Calculated properties

isolated neutral Re–Tl diatomic system, lowest state identified, atoms colliding head-on, vs. initial relative kinetic energy; scalar-relativistic PBE0 (remark: not checked against measurements; lacks spin-orbit coupling, which matters here); internuclear separation at closest approach for E = 1 eV 2.210 angstrom; internuclear separation at closest approach for E = 3 eV 2.062 angstrom; internuclear separation at closest approach for E = 10 eV 1.836 angstrom; internuclear separation at closest approach for E = 30 eV 1.585 angstrom; internuclear separation at closest approach for E = 100 eV 1.287 angstrom
an isolated pair of neutral Lu atoms, lowest electronic state found, head-on collision, by centre-of-mass energy; scalar-relativistic CCSD(T) (remark: not checked against measurements); internuclear separation at closest approach for E = 1 eV 2.250 angstrom; internuclear separation at closest approach for E = 3 eV 2.041 angstrom; internuclear separation at closest approach for E = 10 eV 1.749 angstrom; internuclear separation at closest approach for E = 30 eV 1.474 angstrom; internuclear separation at closest approach for E = 100 eV 1.194 angstrom
isolated neutral Ti–Hf diatomic system, lowest state identified, atoms colliding head-on, vs. initial relative kinetic energy; scalar-relativistic CCSD(T) (remark: not checked against measurements; lacks spin-orbit coupling, which matters here; less sure, as one determinant describes the pair poorly); internuclear separation at closest approach for E = 1 eV 1.776 angstrom; internuclear separation at closest approach for E = 3 eV 1.673 angstrom